r²SCAN on HSE06 geometries predicts that a defect pair of substitutional germanium on the aluminum site and substitutional germanium on the aluminum site in wurtzite aluminum nitride (charge -1, spin 1/2, about Cs symmetry, nucleus: N with 3 Al at 1.81 to 1.93 Å and 1 Ge at 1.88 Å, 1.88 Å from the atom with the most spin) (remark: this charge is never the stable one) has a quadrupole coupling eQVzz/h of ¹⁴N of -2.17 MHz and a net spin on the atom (in its Voronoi cell) of 0.120 electrons.